First-principles data

layered hexagonal (held flat) AlN with Hf on 6.25% of the cation sites and compensating vacancies on 2.08% of the cation sites, clamped to the wurtzite phase's (0001) plane at -2% biaxial strain, one quasi-random Al44Hf3N48 cell by HSE06 on r2SCAN+rVV10 geometries (remark: this method missed its lab check) -> theoretical band-gap energy (counting any defect levels) 3.95 eV
antiparallel MgCl$_2$/ZrS$_2$ heterobilayer with AbC BaC stacking (MgCl$_2$ on top), site order bottom to top, uppercase = anion, coherently strained layers by HSE06 on r2SCAN+rVV10 geometries (remark: not checked against measurements) -> theoretical band-gap energy 1.94 eV
AlN:Li,Si (8.33 and 16.7 cat%, respectively), layered hexagonal structure with the layers fixed flat, 0 GPa, Al$_{36}$Si$_8$Li$_4$N$_{48}$ quasirandom supercell, single configuration by r2SCAN+rVV10 (remark: the same calculation in HSE06 missed its lab check) -> theoretical band-gap energy (counting any defect levels) 2.99 eV
Gd,F-codoped polar orthorhombic HfO$_2$ (Pca2₁) with Gd on 6.25% of cation sites and F on 3.12% of anion sites, fully relaxed, one Hf$_{30}$Gd$_2$O$_{62}$F$_2$ SQS, uniform switching through the tetragonal P4_2/nmc structure by HSE06 on r2SCAN+rVV10 geometries (remark: the tetragonal structure is distorted; 4f levels left out) -> theoretical band-gap energy (at the transition state) 6.36 eV
Ca-Zr co-doped wurtzite AlN with 8.33% Ca and 8.33% Zr on the cation sites, (0001) film, 0% biaxial strain, Al$_{40}$Ca$_4$Zr$_4$N$_{48}$ SQS cell, homogeneous polarization switching via the h-BN-like structure by HSE06 on r2SCAN+rVV10 geometries -> theoretical band-gap energy (at the transition state) 2.64 eV
1L-ZrS$_2$ on polar 1L-CuBiP$_2$S$_6$, √3×√3-on-1×1 heterostructure, rotation angle θ = 30°, misfit strain in the polar layer, which is polarized toward the ZrS$_2$ on its Cu-containing side by optB86b-vdW (remark: not checked against measurements) -> theoretical band-gap energy 0.66 eV
polar orthorhombic (Pca21) HfO$_2$ with La on 12.5% of the cation sites and compensating vacancies on 3.12% of the O sites, Hf$_{28}$La$_4$O$_{62}$ SQS supercell, one configuration, matched to the polar phase's (001) plane at +2% biaxial strain, own lowest-energy orientation by HSE06 on r2SCAN+rVV10 geometries (remark: not checked against measurements) -> theoretical band-gap energy (counting any defect levels) 5.45 eV
GaN in the NaCl (B1) structure containing 12.5% magnesium and 12.5% tin on the metal sites, 0 GPa, Ga$_{36}$Mg$_6$Sn$_6$N$_{48}$ quasirandom supercell, single configuration by r2SCAN+rVV10 (remark: the same calculation in HSE06 missed its lab check) -> theoretical band-gap energy (counting any defect levels) 1.40 eV
scandium and phosphorus co-doped o-HfO$_2$ (Pbcn), dopant contents 9.38% Sc and 9.38% P of cation sites, 0 GPa, Hf$_{26}$Sc$_3$P$_3$O$_{64}$ quasirandom supercell, single configuration by DFT (PBEsol) (remark: not checked against measurements) -> theoretical band-gap energy (counting any defect levels) 3.72 eV
polar orthorhombic (Pca21) Hf0.5Zr0.5O2 with La on 6.25% of the cation sites and Ta on 6.25% of the cation sites, (001) film at +2% biaxial strain, one quasi-random Hf14Zr14La2Ta2O64 cell by DFT (PBEsol) (remark: not checked against measurements) -> theoretical band-gap energy (counting any defect levels) 3.66 eV
perovskite-type SrZrO$_3$ in which hafnium replaces 2 of the zirconium atoms in 8 formula units, P21/m, one SQS, σ$_{ij}$ = 0 by DD-PBE0 on r2SCAN+rVV10 geometries (remark: not checked against measurements) -> theoretical band-gap energy 5.88 eV
polar orthorhombic Hf$_{0.5}$Zr$_{0.5}$O$_2$ doped with 6.25% La (cation-site basis) with both compensating (1.56%) and uncompensated (1.56%) vacancies on the O sites, stress-free, one Hf$_{15}$Zr$_{15}$La$_2$O$_{62}$ SQS, homogeneous ferroelectric reversal, oxygen shifting across the cation planes via the Pbcm phase by HSE06 on r2SCAN+rVV10 geometries (remark: an electronic state is unsure) -> theoretical band-gap energy (at the transition state) 1.19 eV
a bilayer of PtSSe (S-Pt-Se from the bottom) on PtS2 in AbC AbC stacking, sites lettered from the bottom, anions in capitals, strained to a common lattice by rev-vdW-DF2 (remark: not checked against measurements) -> theoretical band-gap energy 0.59 eV
monoclinic (P21/c) HfO2 with Al on 3.12% of the cation sites and H on 1.56% of the anion sites, stress-free, one quasi-random Hf31AlO63H cell by HSE06 on r2SCAN+rVV10 geometries (remark: not checked against measurements) -> theoretical band-gap energy (counting any defect levels) 5.61 eV
HfO$_2$, orthorhombic Pbca, antipolar, V_O site fraction 3.12%, uncompensated, lattice-matched to the (111) plane of the polar phase at 0% biaxial strain, in its own lowest-energy orientation, Hf$_{32}$O$_{62}$ supercell by HSE06 on r2SCAN+rVV10 geometries (remark: not checked against measurements) -> theoretical band-gap energy (counting any defect levels) 2.26 eV
polar orthorhombic (Pca21) HfO2 with Y on 9.38% of the cation sites and V on 9.38% of the cation sites, stress-free, one quasi-random Hf26Y3V3O64 cell by r2SCAN+rVV10 (remark: not checked against measurements) -> theoretical band-gap energy (counting any defect levels) 2.21 eV
Ca-substituted ZnO in the rocksalt structure (Ca cation-site fraction 16.7%), 0 GPa, Zn$_{40}$Ca$_8$O$_{48}$ quasirandom supercell, single configuration by HSE06 on r2SCAN+rVV10 geometries (remark: this method missed its lab check) -> theoretical band-gap energy (counting any defect levels) 3.20 eV
polar orthorhombic (Pca21) ZrO$_2$ with In on 6.25% of the cation sites and compensating vacancies on 1.56% of the O sites, (001) epitaxial film, biaxial strain of -2%, alloy modelled by one Zr$_{30}$In$_2$O$_{63}$ SQS, spatially uniform switching by oxygen transit through the metal planes, via Pbcm by HSE06 on r2SCAN+rVV10 geometries -> theoretical band-gap energy (at the transition state) 4.80 eV
two-dimensional NbOBr$_2$ monolayer with the NbOI$_2$-type lattice, +2% uniaxial strain, halogen-bridged axis, chain axis fixed, relaxed from polar start by DFT (PBEsol) (remark: not checked against measurements) -> theoretical band-gap energy 0.73 eV
polar orthorhombic (Pca21) HfO2 with Ca on 6.25% of the cation sites and compensating vacancies on 3.12% of the O sites, (111) film at -2% biaxial strain, one quasi-random Hf30Ca2O62 cell, lowest unconstrained path found for polarization reversal in 32 formula units by HSE06 on r2SCAN+rVV10 geometries -> theoretical band-gap energy (at the transition state) 5.46 eV
Be-Ti co-doped wurtzite AlN with 25% Be and 25% Ti on the cation sites, 0 GPa, Al$_{24}$Be$_{12}$Ti$_{12}$N$_{48}$ quasirandom supercell, single configuration by HSE06 on r2SCAN+rVV10 geometries (remark: this method missed its lab check) -> theoretical band-gap energy (counting any defect levels) 2.92 eV
an α-In2Se3-type monolayer of In2Se2Te (Se-In-Se-In-Te from the bottom), the polar form is the one with its fourfold metal below, in the reversed form with its fourfold metal above, on the polar form's lattice by DFT (r2SCAN) (remark: not checked against measurements) -> theoretical band-gap energy 1.74 eV
non-polar orthorhombic (Pbcn) HfO2 with Y on 3.12% of the cation sites and H on 1.56% of the anion sites, stress-free, one quasi-random Hf31YO63H cell by HSE06 on r2SCAN+rVV10 geometries (remark: not checked against measurements) -> theoretical band-gap energy (counting any defect levels) 6.45 eV
polar orthorhombic (Pca21) Hf$_{0.25}$Zr$_{0.75}$O$_2$ with Ga on 6.25% of the cation sites and compensating vacancies on 1.56% of the O sites, 0 GPa, Zr$_{23}$Hf$_7$Ga$_2$O$_{63}$ quasirandom supercell, single configuration by HSE06 on r2SCAN+rVV10 geometries (remark: not checked against measurements) -> theoretical band-gap energy (counting any defect levels) 5.14 eV
gallium-doped ZrO$_2$, antipolar orthorhombic phase (Pbca), 6.25% of cation sites doped, 1.56% of oxygen sites vacant as compensation, Zr$_{30}$Ga$_2$O$_{63}$ SQS supercell, one configuration, matched to the polar phase's (001) plane at -1% biaxial strain, own lowest-energy orientation by DFT (r2SCAN) (remark: not checked against measurements) -> theoretical band-gap energy (counting any defect levels) 4.15 eV
monoclinic (P21/c) HfO2 with Sc on 3.12% of the cation sites and H on 1.56% of the anion sites, stress-free, one quasi-random Hf31ScO63H cell by HSE06 on r2SCAN+rVV10 geometries (remark: not checked against measurements) -> theoretical band-gap energy (counting any defect levels) 5.73 eV
polar orthorhombic (Pca21) ZrO2 with Er on 6.25% of the cation sites and compensating vacancies on 1.56% of the O sites, clamped to the polar phase's (111) plane at 0% biaxial strain, in its own lowest orientation, one quasi-random Zr30Er2O63 cell by HSE06 on r2SCAN+rVV10 geometries (remark: not checked against measurements; 4f levels left out) -> theoretical band-gap energy (counting any defect levels) 4.83 eV
P-substituted anatase TiO$_2$ with 4 of the Ti atoms replaced and 1 removed in every 12 formula units, most favorable arrangement found, P1 symmetry, no external stress by DD-PBE0 on r2SCAN+rVV10 geometries (remark: not checked against measurements; the anatase cell is partly reconstructed) -> theoretical band-gap energy 4.66 eV
rock salt ZnO with Ga on 8.33% of the cation sites and compensating vacancies on 4.17% of the cation sites, stress-free, one quasi-random Zn42Ga4O48 cell by DFT (LDA) (remark: the same calculation in HSE06 missed its lab check) -> theoretical band-gap energy (counting any defect levels) 1.19 eV
bilayer of GaSe-type GaInS2 (S-In-Ga-S from the bottom) on GaSe in AbbA CaaC stacking, site order bottom to top, uppercase = anion, coherently strained layers by HSE06 on r2SCAN+rVV10 geometries (remark: not checked against measurements) -> theoretical band-gap energy 1.97 eV
polar Pca2₁ phase of ZrO$_2$ with 6.25 cat.% Sn, Zr$_{30}$Sn$_2$O$_{64}$ SQS supercell, one configuration, matched to the polar phase's (111) plane at +2% biaxial strain, own lowest-energy orientation by r2SCAN+rVV10 (remark: not checked against measurements) -> theoretical band-gap energy (counting any defect levels) 4.25 eV
zinc blende ZnO with Sc on 12.5% of the cation sites and compensating vacancies on 6.25% of the cation sites, stress-free, one quasi-random Zn39Sc6O48 cell by HSE06 on r2SCAN+rVV10 geometries (remark: this method missed its lab check) -> theoretical band-gap energy (counting any defect levels) 2.64 eV